According to the Bethe-Salpeter equation (on r2SCAN's bands), KAcS2 (space group R-3m) has a Bethe-Salpeter binding energy Eb of the first singlet exciton of 0.532 eV, a splitting between the lowest singlet and the lowest bright exciton of 72 meV, an energy of the first non-dark singlet exciton relative to the lowest singlet of 72 meV, a total oscillator strength of the lowest bright exciton of 3.91 per nm³, an oscillator strength f of the lowest-energy bright exciton, maximized over light polarization of 5.9 per nm³ and an exciton singlet–triplet splitting of 135.7 meV.
According to the Bethe-Salpeter equation (on r2SCAN's bands), monocalcium dialuminate (space group R3̄) (gap: G0W0) has a Bethe-Salpeter binding energy Eb of the first singlet exciton of 1.045 eV, an energy of the first non-dark singlet exciton relative to the lowest singlet of 0.000 meV and an exciton singlet–triplet splitting of 132.4 meV.
At the the Bethe-Salpeter equation (on r2SCAN's bands) level, Cs₂HF (space group Fm3̄m) shows a Bethe-Salpeter binding energy Eb of the first singlet exciton of 0.822 eV, a splitting between the lowest singlet and the lowest bright exciton of 0.000 meV, a total oscillator strength of the lowest bright exciton of 9.57 per nm³, an oscillator strength f of the lowest-energy bright exciton, maximized over light polarization of 9.6 per nm³ and an exciton singlet–triplet splitting of 652.2 meV.
According to the Bethe-Salpeter equation (on r2SCAN's bands), Ba₃I₂F₄ (space group I4/mmm) has a Bethe-Salpeter binding energy Eb of the first singlet exciton of 0.665 eV, a splitting between the lowest singlet and the lowest bright exciton of 199 meV and an exciton singlet–triplet splitting of 135.1 meV.